Calculated properties

[HSE06 on r²SCAN geometries] a-InGaZnO (In:Ga:Zn = 3:1:1), O atom (bonded to 3 In and 1 Ga at 1.91 to 2.46 Å), defect-free, quenched sample 5 (remark: such values missed their lab check; a learned potential made the glass): ¹⁷O NMR quadrupolar coupling parameter C_Q = 3.80 MHz
[r2SCAN] amorphous In-Ga oxide (In:Ga = 2:1), O atom (bonded to 2 In and 1 Ga at 1.85 to 2.32 Å), defect-free, quenched sample 4 (remark: such values missed their lab check; a learned potential made the glass): ¹⁷O NMR quadrupolar coupling parameter C_Q = 4.71 MHz, asymmetry parameter of the nuclear quadrupole interaction = 0.62
[HSE06 on r²SCAN geometries] gallium zinc oxide (amorphous, 1 Ga per 5 Zn), O atom (bonded to 1 Ga and 2 Zn; 2.64 Å from the defect) at an O vacancy holding one H (charge +1; as H on metal; the missing O was bonded to 2 Ga and 1 Zn; nearest metals Ga at 1.9 Å, Ga at 2.0 Å, Zn at 2.6 Å, Zn at 3.0 Å and Zn at 3.4 Å) (remark: such values missed their lab check; a learned potential made the glass): ¹⁷O NMR quadrupolar coupling parameter C_Q = 5.60 MHz
[r2SCAN] a-InGaZnO (In:Ga:Zn = 10:1:1), O atom (bonded to 4 In; to 3 In without the defect; 3.57 Å from the defect) at an O vacancy holding one H (charge -1; as H on metal; the missing O was bonded to 2 In and 1 Ga; nearest metals In at 1.6 Å, In at 2.1 Å, Ga at 2.4 Å, Zn at 3.6 Å and In at 3.9 Å) (remark: such values missed their lab check; a learned potential made the glass; it may ionize in a larger cell; metals trap two of the electrons, and in HSE06 such forms are almost never as stable as charge +1): ¹⁷O NMR quadrupolar coupling parameter C_Q = 2.43 MHz, asymmetry parameter of the nuclear quadrupole interaction = 0.49
[HSE06 on r²SCAN geometries] a-InGaZnO (In:Ga:Zn = 2:1:3), O atom (bonded to 4 In; 2.84 Å from the defect) at an O vacancy holding one H (charge +1; as H on metal; the missing O was bonded to 1 In, 1 Ga and 1 Zn; nearest metals Zn at 1.9 Å, In at 2.2 Å, In at 3.0 Å, Zn at 3.1 Å and Zn at 3.1 Å) (remark: such values missed their lab check; a learned potential made the glass; includes a lasting rearrangement of the glass): ¹⁷O NMR quadrupolar coupling parameter C_Q = 2.61 MHz
[LAK on r²SCAN geometries] a-InGaZnO (In:Ga:Zn = 1:4:1), O atom (bonded to 2 Ga and 1 Zn; 3.23 Å from the defect) at an O vacancy (charge +2; the missing O was bonded to 2 Ga and 2 Zn; nearest metals Ga at 2.0 Å, Zn at 2.4 Å, Ga at 2.8 Å, Zn at 2.9 Å and Zn at 3.3 Å) (remark: such values missed their lab check; a learned potential made the glass): ¹⁷O NMR quadrupolar coupling parameter C_Q = 3.64 MHz
[LAK on r²SCAN geometries] indium gallium oxide (amorphous, 1 In per 1 Ga), O atom (bonded to 4 In; 2.94 Å from the defect) at an O vacancy holding one H (charge -1; as H on metal; the missing O was bonded to 2 In and 1 Ga; nearest metals Ga at 1.9 Å, In at 2.3 Å, In at 2.5 Å, In at 3.6 Å and Ga at 3.7 Å) (remark: such values missed their lab check; a learned potential made the glass; it may ionize in a larger cell; metals trap two of the electrons, and in HSE06 such forms are almost never as stable as charge +1; the sign means little, as η is near 1): ¹⁷O NMR quadrupolar coupling parameter C_Q = -1.62 MHz
[HSE06 on r²SCAN geometries] indium zinc oxide (amorphous, 1 In per 3 Zn), O atom (bonded to 2 In and 2 Zn; 3.15 Å from the defect) (the lower in coupling of 2 such) at an O vacancy holding one H (charge -1; as H on metal; the missing O was bonded to 2 In and 1 Zn; nearest metals Zn at 1.9 Å, In at 2.1 Å, In at 2.2 Å, Zn at 2.6 Å and Zn at 2.9 Å) (remark: such values missed their lab check; a learned potential made the glass; it may ionize in a larger cell; metals trap two of the electrons, and in HSE06 such forms are almost never as stable as charge +1): ¹⁷O NMR quadrupolar coupling parameter C_Q = 1.98 MHz